Computed values

| Crystal | Space group | System | experiment | Theory | Remark | Result |
|---|---|---|---|---|---|---|
| monoclinic CsKLi$_{2}$ZrSe$_{4}$ | P2 | -1% [100] uniaxial strain | - | DFT-HSE06 | - | computed band gap E$_{g}$ 3.4 eV |
| PdNiSi4 | R-3m | - | - | revTPSS | - | D(E) averaged from about 0.2 eV below to about 0.2 eV above E$_{F}$ 0.346 states/eV per atom |
| InAgCu2Sn8 | I4/mmm | - | - | MACE-MPA-0 (machine-learned potential) | - | average volume per atom 26 Å3/atom |
| ZrCr2SiC4 | P3m1 | - | - | DFT-HSE06 | - | average volume per atom 11 Å3/atom |
| orthorhombic Tl$_{3}$VO$_{4}$ (thallium(I) orthovanadate) | Imm2 | +0.75% [100] uniaxial strain | - | TASK | - | computed band gap E$_{g}$ 3.5 eV |
| rhombohedral Ca$_{2}$Rh$_{3}$Mg | R$\bar{3}$m | - | - | PET-OMat-S (machine-learned potential) | - | isotropic shear modulus μ (Hill approximation) 32.16 GPa; modulus of elasticity (Hill average) 86.03 GPa; elastic stiffness coefficient c$_{11}$ 149.1 GPa; elastic stiffness coefficient c$_{12}$ 81.90 GPa; elastic stiffness coefficient c$_{13}$ 49.79 GPa; elastic stiffness coefficient c$_{33}$ 139.5 GPa |
| ZrNi6Al | P4/mmm | - | - | EAM (force field) | without LO-TO splitting | ω$_{max}$(Γ) 325 cm^-1 |
| trigonal AlAu | P$\bar{3}$m1 | superlattice with a 4 + 4 repeat | AlAu (phase not stated): resistivity = 12.4 μΩ cm | DFT-r2SCAN | - | ρ(300 K) 9 μΩ·cm |
| Be5Zn | F-43m | - | - | DFT-HSE06 | - | bulk modulus 117 GPa |
| orthorhombic Cd$_{4}$HgS$_{4}$Te | Imm2 | - | - | PET-OMat-S (machine-learned potential) | without LO-TO splitting | ω$_{max}$(Γ) 259 cm^-1 |
| cubic Mn$_{2}$RuSi | F$\bar{4}$3m | - | - | DFT-HSE06 | - | magnetization M 2.0 μB/atom |
| cubic NaLiAgBi | F$\bar{4}$3m | cell parameters taken from NaLiAgSb | - | DFT (LDA) | without LO-TO splitting | ω$_{max}$(Γ) 285 cm^-1 |
| trigonal AlAg$_{2}$InO$_{4}$ | P$\bar{3}$m1 | - | - | PET-OMAD-S+D3(BJ) (machine-learned potential) | - | average volume per atom 12 Å3/atom |
| Hf3ZrCN3 | Pm-3m | +0.8% biaxial strain in the (110) plane | - | DFT-r2SCAN | - | lowest q = 0 optical phonon frequency ν$_{opt}$ (minus sign if imaginary) 146.9 cm^-1 |
| trigonal MgAu$_{2}$ZnAl | P3m1 | - | - | DFT-PBEsol | - | D(E) averaged from about 0.2 eV below to about 0.2 eV above E$_{F}$ 0.256 states/eV per atom |
| wurtzite aluminium phosphide | P6$_{3}$mc | biaxial ε$_{∥}$ = +0.8%, (0001) plane | unstrained AlP (F-43m): thermal conductivity = 0.9 W/(cm K) (300 K); unstrained AlP (sphalerite, F-43m): thermal conductivity = 92 W/(m K) (300 K); unstrained AlP (zincblende, F-43m): thermal conductivity = 90 W/(m K) (298 K) | PET-OMat-S (machine-learned potential) | - | mean phonon thermal conductivity κ$_{ph}$ at a temperature of 300 K 77.50 W/m-K; phonon thermal conductivity perpendicular to the c-axis at room temperature 78.66 W/m-K; κ$_{ph}$ ∥ c at room temperature 75.18 W/m-K; mean κ$_{lat}$ of the monoisotopic crystal at room temperature 77.50 W/m-K |